Task: estimate the HISS result for a substitutional Ir impurity at the Si site (IrSi) in beta-Si3N4 (net magnetization 2 μB (q = -1), 1 μB (q = -2)) (remark: the spin is unsure; such values missed their lab check).
Answer: classical (Franck-Condon) emission energy for radiative electron capture at charge -1 1.24 eV, E_abs for electron photoemission to the conduction band from q = -2 (vertical) 2.93 eV, vertical emission energy for radiative capture of a hole by the defect in charge state -2 3.70 eV and vertical excitation energy from the VBM to the defect level, initial charge state -1 5.39 eV

Q: What does DD-r²SCAN give for a substitutional Rh impurity at the Hf site (RhHf) in monoclinic HfO2 [P21/c] (net spin moment: 1 μB for charge -2, 0 μB for charge -3, metastable defect configuration for charge -2) (remark: the host also self-traps holes; such values missed their lab check)?
A: The vertical emission energy for radiative capture of a hole by the defect in charge state -3 is 3.79 eV and the vertical excitation energy from the VBM to the defect level, initial charge state -2 is 5.73 eV.

Q: What does HISS give for the S–vacancy complex (SO–VO) in alpha-quartz SiO2 (net spin moment: 1 μB for charge +1, 0 μB for charge 0, metastable defect configuration for charge 0) (remark: one charge is never the lowest (negative U); such values missed their lab check)?
A: The classical (Franck-Condon) emission energy for radiative electron capture at charge +1 is 1.72 eV, the E_abs for electron photoemission to the conduction band from q = 0 (vertical) is 4.77 eV, the vertical emission energy for radiative capture of a hole by the defect in charge state 0 is 4.21 eV and the vertical excitation energy from the VBM to the defect level, initial charge state +1 is 7.25 eV.

Q: What does DD-r²SCAN give for the Se–H complex (Se(Si)–H(i)) in diamond cubic Si (net magnetization 0 μB (q = +1), 1 μB (q = 0)) (remark: depends on the cell's size; such values missed their lab check)?
A: The classical (Franck-Condon) emission energy for radiative electron capture at charge +1 is 0.07 eV, the E_abs for electron photoemission to the conduction band from q = 0 (vertical) is 0.14 eV, the vertical emission energy for radiative capture of a hole by the defect in charge state 0 is 1.01 eV and the vertical excitation energy from the VBM to the defect level, initial charge state +1 is 1.08 eV.

Q: What does DFT-HSE06 give for the As–vacancy complex (AsSi–VC) in 4H-SiC (on the hexagonal C and hexagonal Si sites, net moment 1 μB at charge +2 and 0 μB at charge +1) (remark: such energies were too low in their lab check)?
A: The classical (Franck-Condon) emission energy for radiative electron capture at charge +2 is 1.84 eV, the E_abs for electron photoemission to the conduction band from q = +1 (vertical) is 2.73 eV, the vertical emission energy for radiative capture of a hole by the defect in charge state +1 is 0.41 eV and the vertical excitation energy from the VBM to the defect level, initial charge state +2 is 1.30 eV.

Q: What does DD-r²SCAN give for interstitial Co (Co(i)) in hexagonal GaN (net magnetization 3 μB (q = +2), 2 μB (q = +1)) (remark: such values missed their lab check)?
A: The classical (Franck-Condon) emission energy for radiative electron capture at charge +2 is 1.73 eV, the E_abs for electron photoemission to the conduction band from q = +1 (vertical) is 2.98 eV, the vertical emission energy for radiative capture of a hole by the defect in charge state +1 is 0.71 eV and the vertical excitation energy from the VBM to the defect level, initial charge state +2 is 1.97 eV.